Computed values

At the r2SCAN level, Cd4Mg3S2Te6Zn (Cm) shows an E_form of -0.81 eV per atom. According to optB88-vdW, CMoV (P3m1) (remark: doubtful: it includes the strain energy of another functional's geometry) has an E_form of -0.39 eV per atom. At the LDA level, TiVNi2Si2Ge2 (Fmmm) (remark: doubtful: it includes the strain energy of another functional's geometry) shows an E_form of -0.37 eV per atom. At the optB88-vdW level, Ti2B (C2/m) (remark: doubtful: it includes the strain energy of another functional's geometry) shows an E_form of -0.52 eV per atom.